Computed values

Hg2S2Te3Zn3 in R3m, +0.5% biaxial strain parallel to (10-10) | r2SCAN | volume 27.5 Å³ per atom
HgMg3O4 in Pmmm | r2SCAN-L | calculated minimum vertical band gap 1.608 eV
HfPtSi in Imm2 | WC (remark: doubtful: it includes the strain energy of another functional's geometry) | formation energy -1.09 eV atom⁻¹
Hf2Mo in P-3m1 | HSE06 | volume 19.6 Å³ per atom
Ag2Rb2SeTe in P-6m2, -2% biaxial strain parallel to (10-10) | ωB97X | calculated electronic band gap 4.74 eV
CaIrLa in I4mm | MACE-MPA-0 (machine-learned potential) | volume 28.9 Å³ per atom
Ga4Pd3Y in P4/mmm | r2SCAN+SOC | volume 18.1 Å³ per atom
Cu7Rh in P4/mmm | PET-OMAD-S (machine-learned potential) | isotropic shear modulus μ (Hill approximation) 53.35 GPa | Hill Young's modulus E_H 144.4 GPa | C11 199.2 GPa | C12 144.0 GPa | C13 148.4 GPa | C33 193.3 GPa
ruthenium diselenide in C2/m | r2SCAN+D3(BJ) | calculated electronic band gap 0.27 eV [experiment: RuSe2 (Pa-3): band gap 0.9 eV]
HgMg2Pb in Fm-3m | PET-MAD-S 1.6 (machine-learned potential) | volume 22.9 Å³ per atom
Ga2InP2Sb in Imm2 | MS2 | volume 24.5 Å³ per atom
Cu2Pd3W in P4/mmm | MS-PBEl | volume 13.7 Å³ per atom